Calculated properties

According to r²SCAN, Cu₁₀Zn₂Sb₄S₁₃ [I4̄2m, No. 121] has an average Bader volume of Cu of 14.0 Å³, an average Bader volume of Zn of 14.2 Å³, an average Bader volume of Sb of 24.0 Å³ and an average Bader volume of S of 22.6 Å³.
According to r2SCAN+rVV10, Nb₂SiS₁₀ [P2₁2₁2, No. 18] has an average Bader volume of Nb of 11.9 Å³, an average Bader volume of Si of 5.4 Å³ and an average Bader volume of S of 26.6 Å³.
At the r²SCAN level, Mn₂Zn₆Ga [Fmmm, No. 69] shows an average Bader volume of Mn of 13.0 Å³, an average Bader volume of Zn of 14.2 Å³ and an average Bader volume of Ga of 15.7 Å³.
At the r²SCAN level, Ca₂TaN₃ [Cmce, No. 64] shows an average Bader volume of Ca of 13.1 Å³, an average Bader volume of Ta of 12.1 Å³ and an average Bader volume of N of 18.5 Å³.
According to r2SCAN+rVV10, Sn₆GeF₁₆ [C2/c, No. 15] has an average Bader volume of Sn of 22.0 Å³, an average Bader volume of Ge of 5.4 Å³ and an average Bader volume of F of 14.1 Å³.
At the r²SCAN level, Sr₂Ru₂Ga₂C [C2/m, No. 12] shows an average Bader volume of Sr of 19.3 Å³, an average Bader volume of Ru of 22.7 Å³, an average Bader volume of Ga of 23.4 Å³ and an average Bader volume of C of 14.6 Å³.
According to r²SCAN, KNa₄CuO₂Te [P4/mmm, No. 123] has an average Bader volume of K of 18.4 Å³, an average Bader volume of Na of 10.9 Å³, an average Bader volume of Cu of 34.1 Å³, an average Bader volume of O of 20.5 Å³ and an average Bader volume of Te of 57.7 Å³.
According to r²SCAN, Ni₂Rh₄IrPt₂ [C2/m, No. 12] has an average Bader volume of Ni of 10.3 Å³, an average Bader volume of Rh of 13.8 Å³, an average Bader volume of Ir of 15.2 Å³ and an average Bader volume of Pt of 15.7 Å³.
According to r²SCAN, Cs₃Tm(PO₄)₂ [P3̄m1, No. 164] has an average Bader volume of Cs of 31.8 Å³, an average Bader volume of Tm of 12.4 Å³, an average Bader volume of P of 2.7 Å³ and an average Bader volume of O of 16.2 Å³.
At the r2SCAN+rVV10 level, HgCdPBr [Pmma] shows an average Bader volume of Hg of 28.5 Å³, an average Bader volume of Cd of 22.4 Å³, an average Bader volume of P of 27.2 Å³ and an average Bader volume of Br of 37.2 Å³.
At the r2SCAN+rVV10 level, CaAg₂SnSe₄ [I222, No. 23] shows an average Bader volume of Ag of 22.7 Å³, an average Bader volume of Ca of 15.6 Å³, an average Bader volume of Sn of 19.2 Å³ and an average Bader volume of Se of 31.9 Å³.
According to r²SCAN, Ti3Pd2Zn2 [R-3m] has an average Bader volume of Ti of 11.5 Å³, an average Bader volume of Pd of 20.7 Å³ and an average Bader volume of Zn of 14.7 Å³.
At the r²SCAN level, CuZn₆Al₂ [C2/m, No. 12] shows an average Bader volume of Cu of 16.3 Å³, an average Bader volume of Zn of 15.9 Å³ and an average Bader volume of Al of 12.6 Å³.
At the r²SCAN level, TaMo₅ [C2/m, No. 12] shows an average Bader volume of Ta of 15.1 Å³ and an average Bader volume of Mo of 16.2 Å³.
At the r2SCAN+rVV10 level, Rb₃LiU₂Se₆ [C2/m, No. 12] shows an average Bader volume of Rb of 28.3 Å³, an average Bader volume of Li of 4.5 Å³, an average Bader volume of U of 21.0 Å³ and an average Bader volume of Se of 38.7 Å³.
At the r²SCAN level, Li3HoSb2 [P-3m1] shows an average Bader volume of Li of 3.8 Å³, an average Bader volume of Ho of 18.3 Å³ and an average Bader volume of Sb of 48.4 Å³.